First-principles data

1. ZrWO4 in I4_1/amd, tetragonal, neutral Ne at an interstitial site (Ne_i), 24-atom supercell: r2SCAN-L D(E) averaged from about 0.4 eV below to about 0.4 eV above EF 0.630 states/eV per atom
2. PtAl8 in I4/mmm, neutral He interstitial, 27-atom cell: MS1 D(E) averaged from about 0.4 eV below to about 0.4 eV above EF 0.343 states/eV per atom